Compound  Symmetry  System  Theory  Result
SnAg2Mg  P4/mmm  neutral C interstitial, cell size N_atoms = 32  DFT-r2SCAN  near-Fermi-level density of states (DOS, window half-width ≈ 0.4 eV) 0.298 states/eV per atom
InBaTeO6  P312  neutral O vacancy defect, cell size N_atoms = 27  optPBE-vdW  near-Fermi-level density of states (DOS, window half-width ≈ 0.4 eV) 0.608 states/eV per atom
La2BiO2  I4/mmm  -  optPBE-vdW  near-Fermi-level density of states (DOS, window half-width ≈ 0.4 eV) 0.184 states/eV per atom
SnYMg14  P-6m2  neutral Mg vacancy defect (next to 10 Mg and 2 Sn), cell size N_atoms = 32  N12-SX  near-Fermi-level density of states (DOS, window half-width ≈ 0.4 eV) 0.402 states/eV per atom
Li2Ni13Au5  C2/m  middle pair  DFT-r2SCAN  near-Fermi-level density of states (DOS, window half-width ≈ 0.4 eV) 0.973 states/eV per atom; spin polarization near the Fermi level -67.92 %; cell spin magnetic moment 8.331 μ_B; highest spin magnetic moment among all atomic sites 0.707 μ_B
Au3Pd9La6Si2Sb10  C222  dopants on nearby sites  DFT-PBEsol  near-Fermi-level density of states (DOS, window half-width ≈ 0.4 eV) 0.356 states/eV per atom
AuSn4Sb5  Fmmm  -  DFT-HSE06  near-Fermi-level density of states (DOS, window half-width ≈ 0.4 eV) 0.455 states/eV per atom
CuPdV3  I4mm  neutral Pd vacancy defect, cell size N_atoms = 25  r2SCAN+SOC  near-Fermi-level density of states (DOS, window half-width ≈ 0.4 eV) 0.878 states/eV per atom
TaW2Mo  P4/mmm  Sc substituting for Ta, 1 in 8  DFT-HSE06  near-Fermi-level density of states (DOS, window half-width ≈ 0.4 eV) 0.371 states/eV per atom
CoIr3  P-6m2  Ru dopant on a Co site, 1 in every 9 substituted  DFT (LDA)  near-Fermi-level density of states (DOS, window half-width ≈ 0.4 eV) 1.247 states/eV per atom; spin polarization near the Fermi level -0.48 %; cell spin magnetic moment 12.86 μ_B; highest spin magnetic moment among all atomic sites 1.536 μ_B
In2Pt3  P63/mmc  Ge dopant on an In site (site 1 of 3), 1 in every 16 substituted  mBEEF  near-Fermi-level density of states (DOS, window half-width ≈ 0.4 eV) 0.209 states/eV per atom
hexagonal zirconium(II) oxide  -  Pt dopant on a Zr site (3-fold site), 5.56% Pt-doped  DFT-r2SCAN  near-Fermi-level density of states (DOS, window half-width ≈ 0.4 eV) 0.163 states/eV per atom
NbAu2  P6/mmm  -  MVS  near-Fermi-level density of states (DOS, window half-width ≈ 0.4 eV) 0.356 states/eV per atom
Ga3Sr2  Fdd2  Al dopant on a Ga site (10-fold site), 1 in every 18 substituted  HSEsol  near-Fermi-level density of states (DOS, window half-width ≈ 0.4 eV) 0.410 states/eV per atom
Ni3CuO  Pm-3m  -  OFR2  near-Fermi-level density of states (DOS, window half-width ≈ 0.4 eV) 1.097 states/eV per atom
MnFe3Si4  R3  Mo substituting for Fe, 1 in 12  DFT-r2SCAN  near-Fermi-level density of states (DOS, window half-width ≈ 0.4 eV) 0.516 states/eV per atom; spin polarization near the Fermi level -45.37 %; cell spin magnetic moment 22.11 μ_B; highest spin magnetic moment among all atomic sites 2.508 μ_B
ZnTi4Ge7  I-4m2  Si dopant on a Ge site (site 3 of 5), 14.3% Si-doped  DFT-PBEsol  near-Fermi-level density of states (DOS, window half-width ≈ 0.4 eV) 0.389 states/eV per atom
enargite-type Cu3SbS4  -  Ti dopant on a Sb site, 1 in every 4 substituted  DFT-HSE06  near-Fermi-level density of states (DOS, window half-width ≈ 0.4 eV) 0.264 states/eV per atom
CuAl2-type iron hemiboride  -  C dopant on a B site, 1 in every 8 substituted  r2SCAN+rVV10  near-Fermi-level density of states (DOS, window half-width ≈ 0.4 eV) 0.458 states/eV per atom; spin polarization near the Fermi level -43.45 %; cell spin magnetic moment 36.78 μ_B; highest spin magnetic moment among all atomic sites 2.509 μ_B
Ti4Cu2O  Fd-3m  Ag substituting for Ti (6-fold site), 1 in 16  DFT-HSE06  near-Fermi-level density of states (DOS, window half-width ≈ 0.4 eV) 0.396 states/eV per atom; spin polarization near the Fermi level -4.42 %; cell spin magnetic moment 10.3 μ_B; highest spin magnetic moment among all atomic sites 0.498 μ_B
ScY3La2Te6  C2/m  Bi dopant on an Y site (site 2 of 2), 11.1% Bi-doped  HSE03  near-Fermi-level density of states (DOS, window half-width ≈ 0.4 eV) 0.503 states/eV per atom
ordered Hf1.5Zr1.5C2N  P-3m1  neutral Zr vacancy defect (next to 3 C and 3 N), cell size N_atoms = 36  HSEsol  near-Fermi-level density of states (DOS, window half-width ≈ 0.4 eV) 0.107 states/eV per atom
WB (tungsten monoboride)  C2/c  In dopant on a W site, 1 in every 14 substituted  rev-vdW-DF2  near-Fermi-level density of states (DOS, window half-width ≈ 0.4 eV) 0.383 states/eV per atom
ordered InTe0.375Se0.25S0.375  Cm  neutral Te vacancy defect (site 1 of 3), cell size N_atoms = 48  DFT-r2SCAN  near-Fermi-level density of states (DOS, window half-width ≈ 0.4 eV) 0.291 states/eV per atom